r²SCAN+rVV10 with HSE06 band edges predicts that I41/amd Sn(110) on I41/amd GdVO4(110) (remark: this method failed a lab check: a barrier's change between two metals on one substrate; 4f levels left out) has an electron injection barrier of 0.45 eV and a hole injection barrier of 4.01 eV.
r²SCAN+rVV10 with HSE06 band edges predicts that orthorhombic ScGe2(010) on an orthorhombic Ag2O3(010) substrate (remark: this method failed a lab check: a barrier's change between two metals on one substrate) has an electron injection barrier of 0.38 eV and a hole injection barrier of 1.32 eV.
r²SCAN with HSE06 band edges predicts that Si(001) covered by Ta2Si, with interfacial Sb (remark: this method failed its lab check) has an electron injection barrier of 0.32 eV and a hole injection barrier of 0.79 eV.
r²SCAN with HSE06 band edges gives O-terminated diamond(111) covered by ScIn3 (remark: this method failed its lab check) an electron injection barrier of 4.29 eV and a hole injection barrier of 1.01 eV.
r²SCAN with HSE06 band edges gives BP(110) covered by ZrB12 (remark: this method failed its lab check) an electron injection barrier of 1.15 eV and a hole injection barrier of 0.80 eV.
r²SCAN+rVV10 with HSE06 band edges predicts that I4/mcm Co2B(110) on Fm-3m GeTe(111) (remark: this method failed a lab check: a barrier's change between two metals on one substrate) has an electron injection barrier of 0.28 eV and a hole injection barrier of 0.00 eV.
r²SCAN with HSE06 band edges gives V2AlC on β-Ga2O3(001) (remark: this method failed its lab check) an electron injection barrier of 0.02 eV and a hole injection barrier of 4.17 eV.
r²SCAN+rVV10 with HSE06 band edges gives monolayer GeS on VN(100) (remark: this method failed a lab check: a barrier's change between two contacts, against spectra) an electron injection barrier of 0.412 eV and a hole injection barrier of 1.987 eV.